Simulation summary

- InAl₂P₃ (space group P3m1, No. 156), +2% strain along the [11̄00] axis, no transverse cell relaxation: DFT-PBE energy relative to the unstrained cell 3.674 meV/atom, uniaxial stress, positive in tension 2.602 GPa